First-principles data

tricarbonyl(1,3-cyclohexadiene)ruthenium adsorbed on amorphous SiO2 with 4.1 F per nm² (undissociated, 0.69 molecules/nm²) was studied in r2SCAN+rVV10 (remark: one small patch, and a learned potential made the glass; the surface is metastable, as it has a lower form), where its shortest nonbonded distance from adsorbate H to surface F equals 2.25 Å and its largest change in Ru-C bond length on adsorption equals 0.016 Å.

SiMe2(NMe2)2 adsorbed on fluorinated α-Al2O3(0001), with 15.3 bridging F per nm² (undissociated, 0.73 molecules/nm²) was studied in r2SCAN+rVV10, where its shortest nonbonded distance from adsorbate H to surface F equals 2.47 Å, its largest change in Si-N bond length on adsorption equals 0.025 Å and its largest change in C-N bond length on adsorption equals 0.010 Å.